Task: estimate the LAK + Boltzmann transport with a constant mean free path result for YRhSn (P-62m) (r2SCAN structure) (remark: the same calculation in r2SCAN missed its lab check; so anisotropic that a polycrystal's value can lie far from the mean).
Answer: single-band carrier concentration at 295 K from the absolute value of the mean R_H 1.75 ×10²² cm⁻³ and μ_H/λ at 295 K (mean free path λ in nm) 1.77 cm² V⁻¹ s⁻¹

Q: What does PBEsol give for polar orthorhombic (Pca21) Hf0.5Zr0.5O2 (clamped to the polar phase's (111) plane at -3% biaxial strain, in its own lowest orientation, one quasi-random Hf16Zr16O64 cell) (remark: not checked against measurements)?
A: The shortest lattice parameter of the pseudocubic cell is 4.992 Å, the second-longest pseudocubic lattice parameter is 5.005 Å and the max(a_pc, b_pc, c_pc) is 5.171 Å.

Q: What does scalar-relativistic MP2 give for an isolated Ar⁰–Ga⁰ atom pair (lowest-lying state found, classical elastic scattering, repulsive part of the interaction, vs. relative kinetic energy) (remark: not checked against measurements)?
A: The momentum-transfer cross section at 100 eV is 3.58 Å², the momentum-transfer cross section at 300 eV is 2.03 Å² and the momentum-transfer cross section at 1000 eV is 1.03 Å².

Task: estimate the B2GP-PLYP-D3(BJ)//ωB97X-D3(BJ) result for the gas-phase dissociative ionization e⁻ + WCp → W + Cp⁺ + 2 e⁻ (remark: not checked against measurements; a ground state's spin is unsure; a structure keeps a stray imaginary mode).
Answer: thermodynamic threshold energy at 0 K 11.97 eV

Task: estimate the BEEF-vdW on rescaled rev-vdW-DF2 geometries result for the chlorine atom adsorbed on the (111) surface of copper (2.0 × 10¹⁴ Cl atoms/cm², lowest-energy position) (remark: the same calculation in rev-vdW-DF2 missed its lab check on pure metals).
Answer: adsorption energy (Cl taken from gaseous HCl minus ½ H2, negative if exothermic) -0.99 eV

Task: estimate the LDA result for lithium and gallium co-doped ZnO, rocksalt phase, at 8.33% and 8.33% of the cation sites, respectively (stress-free, Zn₄₀Li₄Ga₄O₄₈ SQS supercell, one configuration) (remark: the same calculation in r2SCAN+rVV10 missed its lab check).
Answer: total energy difference with respect to the wurtzite phase 138.5 meV per formula unit

Task: estimate the r²SCAN-D4//ωB97X-D3(BJ) result for the gas-phase oxidative addition Ir(MeCp) + SiH2Cl2 → IrH(SiHCl2)(MeCp) (remark: the same calculation in ωB97M-V missed its lab check on transition metals' reaction enthalpies; strong spin-orbit coupling is left out).
Answer: molar reaction enthalpy Δ_rH at T = 298 K -360.1 kJ mol⁻¹

Q: What does r2SCAN give for an O atom (bonded to 1 In and 2 Ga; 3.25 Å from the defect) at interstitial H (charge -1; as a hydroxyl; nearest metals Zn at 2.5 Å, In at 2.7 Å, In at 2.7 Å, In at 2.9 Å and Ga at 3.1 Å) in In-Ga-Zn oxide (amorphous, 4:2:3 metal atomic ratio) (remark: such values missed their lab check; a learned potential made the glass; it may ionize in a larger cell; metals trap two of the electrons, and in HSE06 such forms are almost never as stable as charge +1)?
A: The C_Q(¹⁷O) is 5.45 MHz and the η (EFG) is 0.17.

Q: What does ωB97M-V//ωB97X-D3(BJ) give for TaH₂Cl₂⁺ formation from gas-phase TaH₂Cl₃ (e⁻ + TaH₂Cl₃ → TaH₂Cl₂⁺ + Cl + 2e⁻) (remark: not checked against measurements)?
A: The thermodynamic threshold energy at 0 K is 11.85 eV.

Q: What does scalar-relativistic MP2 give for an isolated Rb⁰–Nb⁰ atom pair (lowest electronic state found, relative to the separated-atom limit) (remark: not checked against measurements)?
A: The E_int at R = 0.4 Å is 4436.7 eV, the E_int at R = 0.45 Å is 3236.0 eV, the E_int at R = 0.5 Å is 2313.8 eV, the E_int at R = 0.6 Å is 1255.9 eV, the E_int at R = 0.7 Å is 748.0 eV and the E_int at R = 0.8 Å is 473.2 eV.

Task: estimate the r²SCAN+rVV10 result for the reaction Si-C + HCl → Si-Cl + H-C of one molecule with one Si-C bond in CH₂-bridged OSG (SiCOH) with CH₂ at 25% of the bridging sites (modeled as Si₃₂C₁₆O₄₈H₃₂) (transition-state structure for one Si–C bond (initially 1.87 Å) chosen for its low-lying TS, where the attacked Si has 2 O and 2 C neighbors and the leaving C has 2 H and 2 Si, at 108°, 108° and 120° to the bond) (remark: the glass is a bond-switching model).
Answer: imaginary frequency (rest of the glass fixed) 42 cm-1, distance of the departing carbon atom from the attacked silicon atom 2.55 Å, d(Si–Cl) between the attacked atom and the Cl from the molecule 3.08 Å, distance between the Cl of the molecule and the transferred H 2.22 Å and interatomic distance between the departing C and the migrating H 1.14 Å

Q: What does optB88-vdW//r²SCAN+rVV10 give for the reaction SiMe3(NMe2) → C5H14NSi* + H* (by C-H scission, on the surface's metal atoms; SiMe3(NMe2) = (dimethylamino)trimethylsilane) on Ru(0001)-(2×2)-O (0.25 ML, hcp sites) (1.01 nm² periodic slab model) (remark: r2SCAN+rVV10 missed its lab check on barriers)?
A: The E_TS − E_IS, with the adsorbed state as initial state (IS) is 0.42 eV and the transition-state energy relative to the separated reactants is -0.62 eV.

Q: What does r²SCAN+rVV10 give for tetragonal (P42/nmc) HfO2 with La on 6.25% of the cation sites and compensating vacancies on 1.56% of the O sites (clamped to the polar phase's (111) plane at 0% biaxial strain, in its own lowest orientation, one quasi-random Hf30La2O63 cell) (remark: the tetragonal cell is distorted, and is tetragonal only on average)?
A: The average Bader charge of La is 2.15 e, the average Bader charge of Hf is 2.73 e and the average Bader charge of O is -1.37 e.

Task: estimate the ωB97M-V//ωB97X-D3(BJ) result for the gas-phase dissociation SiF4(py)⁻ → SiF3(py)⁻ (as loosely held pieces) + F (py: pyridine) (remark: not checked against measurements).
Answer: reaction energy for dissociation at 0 K 5.44 eV

Task: estimate the r²SCAN ΔSCF result for As on Al's site in wurtzite AlN (P63mc) (charge 0, atom: As with 3 N at 1.93 to 1.94 Å, part of the defect) (remark: such values missed their lab check).
Answer: As 3d core-level shift with respect to As_Al in the +2 charge state -2.63 eV, initial-state contribution to the As 3d core-level shift relative to substitutional As on the Al site in charge state +2 -2.83 eV and final-state contribution to the As 3d core-level shift relative to As on the Al site in charge state +2 0.20 eV

Task: estimate the scalar-relativistic r²SCAN result for an isolated He⁰–Xe⁰ atom pair (head-on impact, CM-frame energies, lowest electronic state obtained) (remark: this method missed its lab check on noble gases' repulsion below 80 eV).
Answer: distance of closest approach r_0 at E = 1000 eV 0.2927 Å and distance of closest approach r_0 at E = 3000 eV 0.1684 Å

Q: What does HISS give for F on O's site in amorphous In-Ga-Zn oxide (In:Ga:Zn = 5:1:3) (remark: a learned potential made the glass; not checked against measurements; the sites that gave a value needn't be typical)?
A: The σ(ΔE_rxn) over sites for filling V_O from ½F₂ (q = 0 → +1, E_F = E_C) is 0.46 eV and the σ(ΔE_rxn) over sites for filling V_O from ½F₂ (q = +2 → +1, E_F = E_C) is 0.29 eV.

Task: estimate the scalar-relativistic r²SCAN result for an isolated Ne⁰–Na⁰ atom pair (lowest electronic state found, relative to the separated-atom limit) (remark: not checked against measurements).
Answer: E_int at R = 0.1 Å 8367.9 eV, E_int at R = 0.125 Å 5874.9 eV, E_int at R = 0.15 Å 4342.6 eV, E_int at R = 0.2 Å 2629.3 eV, E_int at R = 0.25 Å 1710.4 eV and E_int at R = 0.3 Å 1146.7 eV

Task: estimate the r²SCAN-D4//ωB97X-D3(BJ) result for gaseous SI (name: sulfur monoiodide).
Answer: adiabatic ionization energy (AIE) 8.89 eV

Q: What does CCSD(T)//ωB97X-D3(BJ) give for electron attachment to an isolated AlCl(NH₂)₂ molecule with dissociation into neutral AlCl(NH₂) and the NH₂⁻ anion (remark: not checked against measurements)?
A: The thermodynamic threshold energy at 0 K is 3.88 eV.

Q: What does DD-RSH-CAM give for interstitial gold in 3C-SiC (F4̄3m) (remark: a lower state may be missing; this method missed its lab check)?
A: The most positive thermodynamically stable charge state is 1 e and the lowest stable charge state is 0.00 e.

Q: What does PBEsol + transition-state theory with r²SCAN vibrations give for Si vacancy in Zr2Si (I4/mcm) (remark: the same calculation in r2SCAN missed its lab check on diffusion in compounds; a lower path may exist)?
A: The log10 of the basal-plane defect diffusion coefficient in cm²/s at 300 °C is -49.3.

Q: What does r²SCAN + spin-orbit coupling give for cubic Ta (Im3̄m) (r²SCAN geometry)?
A: The mean Fermi velocity v_F is 6.72 ×10⁵ m/s.

Task: estimate the B2GP-PLYP-D3(BJ)//ωB97X-D3(BJ) result for the gas-phase dissociation InMe(vinyl) → InMe + C2H3 (remark: not checked against measurements).
Answer: BDE at 0 K 1.41 eV

Task: estimate the r²SCAN + spin-orbit coupling + Boltzmann transport result for PdAl (P213) (remark: the same calculation in r2SCAN missed its lab check).
Answer: electron mean free path λ at 295 K, from the ρλ product and the phonon-limited resistivity 13.9 nm and current-weighted mean electron scattering length λ_mfp at 295 K 15.7 nm

Task: estimate the r²SCAN+rVV10 result for a 4-layer stack of InSe in AbbA BccB CaaC AbbA stacking (sites lettered from the bottom, anions in capitals) (remark: not checked against measurements).
Answer: E_VBM relative to the top-surface vacuum level, at k = Γ + 0.11(K − Γ) -5.720 eV, fraction of the VBM probability density in layer 1 from the bottom 15 %, fraction of the VBM probability density in layer 2 from the bottom 35 %, fraction of the VBM probability density in layer 3 from the bottom 35 %, fraction of the VBM probability density in layer 4 from the bottom 15 % and conduction band minimum at Γ relative to the top vacuum level -4.548 eV

Q: What does rev-vdW-DF2//PBE0-D3(BJ) give for the gas-phase reaction Si(CH3)3(N(C(CH3)(NCH3))(CH3)) → CH3NC(CH3)NCH2 + SiH(CH3)3 (remark: the same calculation in ωB97M-V missed its lab check on main-group barriers)?
A: The transition-state enthalpy relative to reactants at 298 K, one step is 279.9 kJ mol⁻¹.

Q: What does ωB97X-D3(BJ) give for gaseous SeI3⁺ (singlet, cation of: selenium triiodide)?
A: The stockholder (Hirshfeld) charge on Se is 0.32 e and the Hirshfeld partial charge on each iodine atom is 0.23 e.

Q: What does RPBE//r²SCAN+rVV10 give for the removal of one surface atom as SiF4(g) on initially bare α-quartz SiO2(0001), closed by siloxane bridges, after adsorbing 4.9 HF per nm² (1.44 nm² cell) (remark: not checked against measurements; a rebuilt layer, which a real surface needn't reach; an upper bound)?
A: The ΔE_rem (minimum over sites found, any ligands supplied by the surface) is 5.99 eV.

Q: What does scalar-relativistic MP2 give for an isolated pair of neutral O and Rb atoms (lowest electronic state found, relative to the separate atoms) (remark: not checked against measurements)?
A: The E_int at R = 1.6 Å is 0.656 eV, the E_int at R = 1.8 Å is -1.506 eV and the E_int at R = 2 Å is -2.530 eV.

Q: What does a collision-limit estimate on r²SCAN-D4//PBE0-D3(BJ) give for the gas-phase reaction AsBr2 → AsBr + Br (remark: not checked against measurements)?
A: The log10 of the upper limit to the high-pressure-limit rate constant (s⁻¹) at 200 °C is -13.2, the log10 of the upper limit to the high-pressure-limit rate constant (s⁻¹) at 300 °C is -8.2 and the log10 of the upper limit to the high-pressure-limit rate constant (s⁻¹) at 400 °C is -4.7.

Q: What does r²SCAN+rVV10 give for an adsorbed Pt monomer on TiN(111) precovered with one monolayer of O in the positions of the next N atoms (remark: this method missed its lab check on barriers; the adatom is metastable, as it's lower once it enters or rearranges the surface; an idealized termination)?
A: The hopping barrier along the easiest diffusion direction is 0.329 eV.